Simulation summary

According to RPBE//rev-vdW-DF2, the surface reaction SiHCl2_ads → SiCl2_ads + H_ads on CoSi2(110), Co/Si termination has a forward activation barrier from the adsorbed reactant of 0.09 eV.

At the rev-vdW-DF2 level, the reaction Si2Cl6* → SiCl2SiCl3* + Cl* on Si-terminated NbSi2(10-12) (remark: this method missed its lab check) shows a forward activation barrier from the adsorbed reactant of 0.29 eV and an E_TS − E(gas-phase reactant) of -0.23 eV.

According to RPBE//rev-vdW-DF2, SiBr2(a) → SiBr(a) + Br(a) on the Si-terminated (111) face of TiSi2, Strukturbericht C54 has a forward activation barrier from the adsorbed reactant of 0.42 eV and an E_TS − E(gas-phase reactant) of -0.84 eV.

According to optB88-vdW//rev-vdW-DF2, the dissociation of adsorbed SiHI into adsorbed SiH and adsorbed I on the Ru/Si-terminated (110) surface of CsCl-type RuSi (remark: the same calculation in rev-vdW-DF2 missed its lab check; the saddle is mainly another motion than the bond's breaking) has a forward activation barrier from the adsorbed reactant of 0.07 eV.

According to rev-vdW-DF2, NHN* dissociation to NH* + N* at the (10-15) surface of ruthenium (remark: this method missed its lab check) has a forward activation barrier from the adsorbed reactant of 0.30 eV.

At the RPBE//rev-vdW-DF2 level, the surface reaction CH3CCHCCH2_ads → CH2CCHCCH2_ads + H_ads on Al3Sc(111), Al/Sc termination shows a forward activation barrier from the adsorbed reactant of 0.92 eV.

At the RPBE//rev-vdW-DF2 level, the reaction Ti(NH3)(Cp)* → Ti(NH3)* + (Cp)* on N/Ti-terminated TiN(100) shows a forward activation barrier from the adsorbed reactant of 1.84 eV.

At the optB88-vdW//rev-vdW-DF2 level, the surface reaction cyclo[CH(CH2CH3)CH2CH2CH2CH2CH2](ads) → cyclo[C(CH2CH3)CH2CH2CH2CH2CH2](ads) + H(ads) on Mo(111) (remark: the same calculation in rev-vdW-DF2 missed its lab check) shows a forward activation barrier from the adsorbed reactant of 0.66 eV and an E_TS − E(gas-phase reactant) of -0.21 eV.

At the r²SCAN+rVV10//rev-vdW-DF2 level, the surface reaction Ta(NH3)Cl2(a) → Ta(NH3)Cl(a) + Cl(a) on the N termination of ε-TaN(10-11) (remark: the same calculation in rev-vdW-DF2 missed its lab check) shows a forward activation barrier from the adsorbed reactant of 0.28 eV.

According to r²SCAN+rVV10//rev-vdW-DF2, Al(C2H5)F(ads) → AlF(ads) + C2H5(ads) on Al3Ti(110) with Al termination (remark: the same calculation in rev-vdW-DF2 missed its lab check; the top lies below the separated reactants or products) has a forward activation barrier from the adsorbed reactant of 0.53 eV.

According to rev-vdW-DF2, SiF2* → SiF* + F* on the Si-terminated Mo3Si(110) surface (remark: this method missed its lab check) has a forward activation barrier from the adsorbed reactant of 0.60 eV and an E_TS − E(gas-phase reactant) of -1.35 eV.

According to rev-vdW-DF2, the elementary step CH3C(C)(CH3)NH2* + * → CH3C(C)CH3* + NH2* on Ir(111) (remark: this method missed its lab check) has a forward activation barrier from the adsorbed reactant of 0.98 eV.

According to rev-vdW-DF2, the reaction AlCl4* → AlCl3* + Cl* on Al-terminated θ-CuAl2(001) (remark: this method missed its lab check) has a forward activation barrier from the adsorbed reactant of 0.20 eV.

At the rev-vdW-DF2 level, the reaction MoN(CO)3* → Mo(CO)3* + N* on Mo/N-terminated β-Mo2N(001) (remark: this method missed its lab check) shows a forward activation barrier from the adsorbed reactant of 0.45 eV.

At the RPBE//rev-vdW-DF2 level, the reaction SiHCl3* → SiHCl2* + Cl* on Si-terminated tetragonal WSi2(112) (remark: the reactant is unbound in this method, so this means little) shows a forward activation barrier from the adsorbed reactant of 0.67 eV.

At the optB88-vdW//rev-vdW-DF2 level, CH3CHCH2_ad → CH3CCH2_ad + H_ad on δ-Ni2Si (100) (Ni-terminated, axes b < a < c) (remark: the same calculation in rev-vdW-DF2 missed its lab check) shows a forward activation barrier from the adsorbed reactant of 1.07 eV and an E_TS − E(gas-phase reactant) of -0.30 eV.